Compound & Case & Functional & Remark & Isotropic Ge-73 hyperfine coupling of the atom with the most spin (charge state +1) [MHz] \\
\hline
interstitial oxygen near the SiO$_2$-on-Si$_{0.75}$Ge$_{0.25}$(001) interface, Si$_{0.75}$Ge$_{0.25}$ strained to Si & 1.7 Å into Si$_{0.75}$Ge$_{0.25}$ from interface 1, Si coordination 3 (charge +2) and 2 (charge 0) & DFT-HSE06 & one site in one model; its rebonding leaves an atom further out short of a bond; this method missed its lab check & -113.0 \\